{"compound": "La2Rh3Hg", "space_group": "R-3m", "method": "HSE06", "volume [Å³/atom]": 20.1}
{"compound": "Nd2O2S", "space_group": "P-3m1", "system": "(11-20) surface, 3.9 Å film", "method": "PBEsol", "ionization potential [eV]": 3.33}